First-principles data

Be2Zn4Se4STe [#1] by LDA -> mean electron mass 0.16 electron masses
Cs3SeO4H [#215] by PBEsol+D3 -> mean electron mass 1.18 electron masses
SrGaP [#156] by BEEF-vdW -> mean electron mass 0.42 electron masses
Na2MgSiTe4 [#121] by r²SCAN -> mean electron mass 0.35 electron masses
Cu2Al2Se3Te [#5] by WC -> mean electron mass 0.11 electron masses
SrCaNI [P63mc] by r²SCAN -> mean electron mass 0.68 electron masses
MgAg2GeS4 [#82] by LDA -> mean electron mass 0.17 electron masses
KNa4Br5 [R-3m] by r²SCAN -> mean electron mass 0.34 electron masses
Ge2PtSe5S [#8] by r²SCAN+rVV10 -> mean electron mass 0.38 electron masses
BaSrGa4O8 [P-31m] by r²SCAN -> mean electron mass 0.36 electron masses
Cu3Sc2AlO6 [#12] by GGA-PBEsol (remark: doubtful) -> mean electron mass 0.98 electron masses
Ca2BiI [#166] by GGA-PBEsol -> mean electron mass 0.37 electron masses
LaYO2Te [#107] by LDA (VWN) -> mean electron mass 5.43 electron masses
MgCd3SeTe3 [#38] by r²SCAN -> mean electron mass 0.12 electron masses
NaKInGaF6 [#216] by optB88-vdW -> mean electron mass 0.79 electron masses
CsLiMgS2 [C2/m] by r²SCAN -> mean electron mass 0.38 electron masses
BaPbPtO3 [#12] by r²SCAN+rVV10 (remark: doubtful) -> mean electron mass 0.45 electron masses
AgGaTe2O8 [#12] by GGA-PBEsol (remark: doubtful: the gap is so narrow that the bands may be inverted) -> mean electron mass 0.33 electron masses
HgPbSSe [#186] by GGA-PBEsol -> mean electron mass 0.21 electron masses
NaCd2InSe3S [Cm] by r²SCAN+rVV10 -> mean electron mass 0.16 electron masses
FrAlS2 [#15] by MS1 -> mean electron mass 0.32 electron masses
NaLi2AcP2 [P-3m1] by GGA-PBEsol -> mean electron mass 0.41 electron masses
Au2HgCl3I [P1] by GGA-PBEsol (remark: doubtful: it relaxed to a cell whose proportions differ from the given one's by over 8%) -> mean electron mass 1.00 electron masses
MgLa2HfO6 [#148] by WC -> mean electron mass 2.36 electron masses